formula  space group  system  method  remark  result  experiment
Ni2RhIr7  P3m1, #156  ε_[0001] = -1.5%, uniaxial  HSE06  -  volume 13.3 Å3/atom  -
CuNiLa2Si4  Amm2, #38  -  r2SCAN  -  volume 18.3 Å3/atom  -
SrMoNO2  P4/mmm  -  PET-OMAD-S (machine-learned potential)  -  wavenumber of the lowest-lying optical phonon at the Brillouin zone centre (negative if imaginary) 127.9 cm-1  -
lanthanum monophosphide (LaP)  Pm-3m, #221  -  HSE12s  -  near-Fermi-level density of states (DOS, window half-width ≈ 0.2 eV) 0.210 states/eV per atom; average v_F 5.022 10⁵ m/s  -
Ge3Bi2Se6  R3m, #160  at p = 0.5 GPa  r²SCAN+rVV10  -  a 3.959 Å; length of lattice vector c 61.41 Å; mass per unit volume 6.632 g/cm3; mean nearest-neighbour (NN) spacing 2.737 Å; shortest bond length from Se to its first coordination sphere 2.609 Å; longest Se–neighbour distance in the first coordination sphere 3.161 Å  -
In5PdY3  P-62m, #189  -  PBEsol  -  volume 23.3 Å3/atom  -
zinc germanium diarsenide (ZnGeAs2)  R3m, #160  -  r2SCAN  -  mass per unit volume 5.245 g/cm3; mean nearest-neighbour (NN) spacing 2.421 Å; a 4.021 Å; length of lattice vector c 19.53 Å; average distance from the As site to its 4 nearest neighbors 2.463 Å  ZnGeAs2 (chalcopyrite, I-42d): density = 5.32 g/cm³
Na2Sb2SeS3  C2/m, #12  -  HSE06  -  relative energy vs. Pm ordering -0.394 meV/atom  -
W2AlTlO8  P-3m1, #164  -  PBEsol  -  wavenumber of the lowest-lying optical phonon at the Brillouin zone centre (negative if imaginary) 30.68 cm-1; ⟨ε_∞⟩ 3.305; photon energy at which the absorption coefficient reaches 10 μm⁻¹ 4.711 eV; R(589 nm) 12.47 %; refractive index at 589 nm 2.092; extinction coefficient k at 589 nm 0.000  -
TaScN2O  Fmmm, #69  -  PBEsol  -  directionally averaged hole effective mass (harmonic mean) 0.331 mₑ  -
SnCdPb2Se4  R-3m, #166  -  PBEsol  -  bulk elastic modulus 58 GPa  -
PtRbO6I  P-31m, #162  -  LDA  doubtful: it includes the strain energy of another functional's geometry  ΔH_f -0.78 eV/atom  -
Li4Au3Sb  I4/mmm  -  HSE06  -  volume 16.0 Å3/atom  -
Zn3SSeTe  Imm2, #44  -  BLYP+D3(BJ)  -  speed of sound (shear waves, polycrystal) 2.142 km s⁻¹; Debye temperature from elastic constants 248.4 K  -
C5H5NO3S  P21/c, #14  at p = 6 GPa  HSE06+D3(BJ)  without LO-TO splitting  ω_max(Γ) 3349 cm-1  -
Ag3RuHf4  P4/mmm, #123  -  r2SCAN  -  bulk elastic modulus 141 GPa  -
Ca10N4SeS3  P1  -  r2SCAN  doubtful  directionally averaged hole effective mass (harmonic mean) 1.770 mₑ  -
Pb2NbTiAs2  P4mm, #99  -  HSE06  -  calculated band gap E_g 0.00 eV  -
In2CuAuSe2Te2  C2, #5  -  r2SCAN  -  ΔH_f -0.39 eV/atom  -
C2H2N6O4  P21/c, #14  at p = 6 GPa  EV93  doubtful  directionally averaged hole effective mass (harmonic mean) 5.226 mₑ  -
Zn2Au4MnTi  P4/mmm, #123  -  mBEEF  -  net magnetization 0.60 Bohr magnetons per atom  -
Sn3In  I-42d, #122  -  AM05  -  volume 27.1 Å3/atom  -
Zn3Pt4Mn  Pmmm, #47  -  r2SCAN  -  volume 14.3 Å3/atom  -
Zn3MgO4  Pm, #6  uniaxial ε_[001] = +1.5%, ε_⊥ = 0  PET-OMat-S (machine-learned potential)  -  total energy per atom referenced to zero strain 1.588 meV/atom; axial stress under uniaxial loading (tensile positive) 2.767 GPa  -
CN  P-6m2  -  RPA@r²SCAN  -  structural energy difference relative to the Pnnm form 2979 meV/atom  -
Gd4SnPTe2  Imma  C2/m order with 62% unlike pairs  PBEsol  -  ΔH_f -1.29 eV/atom  -
HgZn2S2Te  Imm2, #44  -  HSEsol  -  calculated band gap E_g 0.92 eV  -
Cr3Ge  Fm-3m, #225  +1% equibiaxial strain in (111)  LDA  -  near-Fermi-level density of states (DOS, window half-width ≈ 0.2 eV) 1.052 states/eV per atom; average v_F 2.746 10⁵ m/s; maximum site-projected spin moment 0.000 Bohr magnetons; spin polarisation near the Fermi level -71.78 %  -
Pt6NiFe5  Immm, #71  -  PBEsol+DMFT  not the ground state  highest long-lived on-site d-electron moment in the paramagnetic (PM) phase 2.661 Bohr magnetons; max. d-shell μ_inst 2.867 Bohr magnetons  -
CH4N2Se  Pmc21, #26  -  rVV10  -  calculated minimum direct energy gap 2.635 eV  -
PtMnGe  P63/mmc, #194  -  HISS  -  calculated band gap E_g 0.00 eV  -
ZnCa2O3  P-3m1, #164  -  PBEsol  -  mass per unit volume 4.405 g/cm3; mean nearest-neighbour (NN) spacing 2.278 Å; a 3.282 Å; length of lattice vector c 7.824 Å; average distance from the Zn site to its 6 nearest neighbors 2.216 Å  -